formula; space group; theory; result
SnInSiSb; Pm; r2SCAN+rVV10; ΔE_f -0.03 eV per atom
Si2Sb3; P-3m1; r2SCAN+rVV10; cell volume per atom 29.5 Å³ per atom
Sn2TiO4; C2/m; r2SCAN meta-GGA; "mass per unit volume 5.11 g/cm3; energy relative to the most stable decomposition products 100 meV atom⁻¹; E_coh 5.35 eV per atom"
Mn2V3C2; I4/mmm; r2SCAN meta-GGA; "mass per unit volume 6.22 g/cm3; energy relative to the most stable decomposition products 51 meV atom⁻¹; E_coh 5.51 eV per atom; N(E_F) 0.46 per eV per atom"